DFT results

ωB97M-V/SMD//B3LYP-D4 with no outer waters predicts that [Ru(H₂PO₄)₂(H₂O)₄]+ (solvent: water) (octahedral, doublet, ligand bound by 2 phosphoryl O, protonated at phosphoryl O ×4; ligand, in any protonation state: phosphate) has a lowest Wiberg bond order from Ru to the ligand's phosphoryl O of 0.45, a highest Wiberg bond order from Ru to the ligand's phosphoryl O of 0.51, a lowest Ru–OH2 Wiberg bond index of 0.33 and a maximum Ru–OH₂ Wiberg bond index of 0.37.